When a (110) rs-MgO/rs-BeO SL (2 and 2 cation planes in turn, stress-free, space group P1, pseudocubic axes a ≤ b) is calculated with PBEsol on r2SCAN+rVV10 geometries (remark: this method missed its lab check; the rock-salt cell is probably only metastable), the ε_∞ along a is 3.12, the high-frequency dielectric constant along b is 3.11 and the ε^∞_cc is 3.11.

We ran DFT-LDA on Y-substituted perovskite SrHfO₃ (1 Y_Hf + 1 H_i per 8 f.u.) (lowest arrangement found, stress-free, space group P1, pseudocubic axes a ≤ b ≤ c) (remark: the same calculation in PBEsol on the r2SCAN+rVV10 structure missed its lab check) and found that its ε_∞ along a is 4.40, its high-frequency dielectric constant along b is 4.31 and its ε^∞_cc is 4.41.

We ran DFT (PBEsol) on NaCl-type MgO with 4 Be substituted for Mg per 16 formula units (lowest arrangement found, stress-free, space group Pmn21, pseudocubic axes a ≤ b ≤ c) (remark: the same calculation in PBEsol on the r2SCAN+rVV10 structure missed its lab check) and found that its ε_∞ along a is 3.14, its high-frequency dielectric constant along b is 3.14 and its ε^∞_cc is 3.14.

We ran DFT (PBEsol) on an anatase cell of 8 TiO₂ units in which neodymium replaces 1 of the titanium atoms and fluorine replaces 1 of the oxygen atoms (lowest arrangement found, stress-free, space group Cm, the ideal anatase cell's axes a ≤ b) (remark: the same calculation in PBEsol on the r2SCAN+rVV10 structure missed its lab check) and found that its ε_∞ along a is 5.71, its high-frequency dielectric constant along b is 6.26 and its ε^∞_cc is 5.70.

When (Sc + Ta)-doped rutile TiO₂ (8-f.u. cell, Ti sites substituted with 2 Sc and 2 Ta) (lowest arrangement found, stress-free, space group Ima2, the ideal rutile cell's axes a ≤ b) is calculated with DFT (PBEsol) (remark: the same calculation in PBEsol on the r2SCAN+rVV10 structure missed its lab check), the ε_∞ along a is 5.96, the high-frequency dielectric constant along b is 5.96 and the ε^∞_cc is 6.93.

When Ruddlesden-Popper Sr2TiO4 with 2 Ba for Sr in 4 formula units (lowest arrangement found, stress-free, space group Pmma, the ideal Ruddlesden-Popper cell's axes a ≤ b) is calculated with PBEsol on r2SCAN+rVV10 geometries (remark: this method missed its lab check), the ε_∞ along a is 5.20, the high-frequency dielectric constant along b is 5.20 and the ε^∞_cc is 4.88.

When perovskite SrTiO₃ with 1 Sr replaced by Mg in a supercell of 8 formula units (stress-free, space group Amm2, pseudocubic axes a ≤ b ≤ c) is calculated with DFT (PBEsol) (remark: the same calculation in PBEsol on the r2SCAN+rVV10 structure missed its lab check), the ε_∞ along a is 6.03, the high-frequency dielectric constant along b is 5.67 and the ε^∞_cc is 5.67.

We ran DFT (PBEsol) on perovskite BaSnO3 ((001) film at -1% biaxial strain, space group I4/mcm, pseudocubic axes a ≤ b) (remark: the same calculation in PBEsol on the r2SCAN+rVV10 structure missed its lab check; functionals give different space groups) and found that its ε_∞ along a is 4.91, its high-frequency dielectric constant along b is 4.91 and its ε^∞_cc is 4.95.

When the perovskite polymorph of BaTiO₃ ((001) film at +1% biaxial strain, space group Amm2, pseudocubic axes a ≤ b) is calculated with DFT (PBEsol) (remark: the same calculation in PBEsol on the r2SCAN+rVV10 structure missed its lab check), the ε_∞ along a is 5.77, the high-frequency dielectric constant along b is 5.77 and the ε^∞_cc is 6.29.

We ran DFT-LDA on perovskite BaTiO₃ with 1 Ti replaced by Sn in a supercell of 8 formula units (stress-free, space group R3m, pseudocubic axes a ≤ b ≤ c) (remark: the same calculation in PBEsol on the r2SCAN+rVV10 structure missed its lab check) and found that its ε_∞ along a is 5.90, its high-frequency dielectric constant along b is 5.90 and its ε^∞_cc is 5.90.

We ran DFT-LDA on rutile TiO2 ((001) film strained 50% of the way to the lattice of RhO2, space group P42/mnm, the ideal rutile cell's axes a ≤ b) (remark: the same calculation in PBEsol on the r2SCAN+rVV10 structure missed its lab check) and found that its ε_∞ along a is 7.58, its high-frequency dielectric constant along b is 7.58 and its ε^∞_cc is 8.78.

When an anatase-type TiO₂–SiO₂ superlattice with (100) stacking (1 and 1 cation planes in turn, stress-free, space group P21/m, the ideal anatase cell's axes) is calculated with DFT-LDA (remark: the same calculation in PBEsol on the r2SCAN+rVV10 structure missed its lab check), the ε_∞ along a is 4.92, the high-frequency dielectric constant along b is 5.05 and the ε^∞_cc is 4.73.

We ran DFT-LDA on the perovskite polymorph of SrTiO₃ ((110) film clamped to the lattice of SrRuO3, space group Cc, pseudocubic axes a ≤ b) (remark: the same calculation in PBEsol on the r2SCAN+rVV10 structure missed its lab check) and found that its ε_∞ along a is 6.31, its high-frequency dielectric constant along b is 6.31 and its ε^∞_cc is 6.34.

We ran DFT (PBEsol) on oxygen-deficient Al-doped rutile TiO₂ (2 Ti-site Al and 1 O vacancy in 16 f.u.) (lowest arrangement found, (101) film at -2% biaxial strain, space group P1, the ideal rutile cell's axes) (remark: the same calculation in PBEsol on the r2SCAN+rVV10 structure missed its lab check; the rutile cell can't hold a distortion that may lower it; for one orientation of the dopants) and found that its ε_∞ along a is 6.33, its high-frequency dielectric constant along b is 6.27 and its ε^∞_cc is 7.64.

When anatase-phase TiO₂ in which cerium replaces 4 of the titanium atoms in 8 formula units (one quasi-random cell, stress-free, space group P21, the ideal anatase cell's axes a ≤ b) is calculated with DFT-LDA (remark: the same calculation in PBEsol on the r2SCAN+rVV10 structure missed its lab check; the anatase cell is probably only metastable; the anatase cell is partly reconstructed; one mode may be slightly unstable), the ε_∞ along a is 6.72, the high-frequency dielectric constant along b is 6.72 and the ε^∞_cc is 6.91.

When perovskite CaTiO3 with 1 Sc for Ti and 1 Nb for Ti in 8 formula units (lowest arrangement found, stress-free, space group P1, pseudocubic axes a ≤ b ≤ c) is calculated with DFT-LDA (remark: the same calculation in PBEsol on the r2SCAN+rVV10 structure missed its lab check), the ε_∞ along a is 5.92, the high-frequency dielectric constant along b is 5.93 and the ε^∞_cc is 5.94.

We ran DFT (PBEsol) on perovskite SrTiO₃ with 1 V_Sr + 1 V_O per 8 f.u. (lowest arrangement found, stress-free, space group Cm, pseudocubic axes a ≤ b ≤ c) (remark: the same calculation in PBEsol on the r2SCAN+rVV10 structure missed its lab check) and found that its ε_∞ along a is 5.92, its high-frequency dielectric constant along b is 5.92 and its ε^∞_cc is 5.80.

We ran DFT (PBEsol) on (Ga, W) co-doped anatase TiO₂ (2 Ga_Ti + 1 W_Ti in 8 f.u.) (lowest arrangement found, stress-free, space group Cm, the ideal anatase cell's axes a ≤ b) (remark: the same calculation in PBEsol on the r2SCAN+rVV10 structure missed its lab check) and found that its ε_∞ along a is 5.99, its high-frequency dielectric constant along b is 5.91 and its ε^∞_cc is 5.65.

When a rutile-type TiO₂–SnO₂ superlattice with (100) interfaces (1 and 3 cation planes in turn, stress-free, space group P2, the ideal rutile cell's axes) is calculated with DFT-LDA (remark: the same calculation in PBEsol on the r2SCAN+rVV10 structure missed its lab check), the ε_∞ along a is 4.75, the high-frequency dielectric constant along b is 4.79 and the ε^∞_cc is 5.30.

When the perovskite polymorph of NdAlO₃ (stress-free, space group R-3c, pseudocubic axes a ≤ b ≤ c) is calculated with r2SCAN+rVV10 (remark: not checked against measurements; functionals give different space groups; from finite fields, so perhaps 2-3% low), the ε_∞ along a is 4.24, the high-frequency dielectric constant along b is 4.24 and the ε^∞_cc is 4.24.

We ran DFT (PBEsol) on anatase-phase TiO₂ in which germanium replaces 1 of the titanium atoms in 16 formula units (stress-free, space group P-4m2, the ideal anatase cell's axes a ≤ b) (remark: the same calculation in PBEsol on the r2SCAN+rVV10 structure missed its lab check) and found that its ε_∞ along a is 6.64, its high-frequency dielectric constant along b is 6.64 and its ε^∞_cc is 6.16.

When (Sc, Li) co-doped anatase TiO₂ (1 Sc_Ti + 1 Li_i in 8 f.u.) (lowest arrangement found, stress-free, space group Cmm2, the ideal anatase cell's axes a ≤ b) is calculated with DFT-LDA (remark: the same calculation in PBEsol on the r2SCAN+rVV10 structure missed its lab check; functionals give different space groups), the ε_∞ along a is 6.50, the high-frequency dielectric constant along b is 6.38 and the ε^∞_cc is 5.83.

When rutile TiO2 with 5 Hf for Ti in 8 formula units (one quasi-random cell, stress-free, space group Imm2, the ideal rutile cell's axes a ≤ b) is calculated with PBEsol on r2SCAN+rVV10 geometries (remark: this method missed its lab check), the ε_∞ along a is 5.33, the high-frequency dielectric constant along b is 5.33 and the ε^∞_cc is 6.18.

When a perovskite-type SrTiO₃/LaScO₃ superlattice with (111) interfaces (3 and 1 cation planes in turn, stress-free, space group P1, pseudocubic axes a ≤ b ≤ c) is calculated with DFT (PBEsol) (remark: the same calculation in PBEsol on the r2SCAN+rVV10 structure missed its lab check), the ε_∞ along a is 5.71, the high-frequency dielectric constant along b is 5.76 and the ε^∞_cc is 5.72.